DFT results

K2Sn2BiAs in Pmn21, #31 was studied in DFT (r2SCAN), where its mass density equals 4.72 g/cm^3, its signed distance to the hull of all other phases (positive above) equals 17 meV/atom and its atomization energy per atom equals 2.64 eV atom⁻¹.
Within hybrid DFT (HSE06), LiPb3BiO5 in Cm, #8 is found to have an ε_inf of 4.42, a lowest zone-center optical phonon frequency of -75 1/cm and a highest zone-centre phonon wavenumber with the longitudinal-optical (LO) correction of 708 1/cm.
double perovskite Ba2YSbO6 was studied in hybrid DFT (HSE06), where its average volume per atom equals 15 Å^3/atom.
Within r²SCAN+rVV10, AgBiHgI6 in P312, #149 is found to have an enthalpy of formation of -0.4 eV atom⁻¹.